Within r2SCAN meta-GGA, V_O with 2 added H near the a-HfO2/a-SiO2 interface (z = 1.2 Å into amorphous HfO2, with z = 0 at interface 1) (remark: one site in one model; a metastable level in HSE06; the passivant doesn't stay bonded at the defect; the same calculation in HSE06 missed its lab check) is found to have a defect level (+4/+3) above E_V of a-HfO2 of 3.33 eV and a defect level (+3/+2) above E_V of a-HfO2 of 0.69 eV.